PBEsol (partly with r2SCAN force constants) + T-matrix and Boltzmann transport predicts that cobalt at the aluminum position in α-alumina (neutral, 1e20 defects/cm³, averaged over directions) (remark: the same calculation in r2SCAN missed its lab check) has a phonon thermal conductivity at 300 K with the defect's mass mismatch but unchanged force constants of 33.3 W m-1 K-1 and a lattice thermal conductivity κ_L at 300 K including only the force-constant perturbation of the defect of 35.3 W m-1 K-1.
PBEsol (partly with r2SCAN force constants) + T-matrix and Boltzmann transport gives tantalum at the indium position in zinc blende indium phosphide (F-43m) (charge +2, no free-carrier scattering, 1e20 defects/cm³) (remark: the same calculation in r2SCAN missed its lab check on dopants that give free carriers; from a small supercell, whose images affect the defect strongly) a phonon thermal conductivity at 300 K with the defect's mass mismatch but unchanged force constants of 29.1 W m-1 K-1.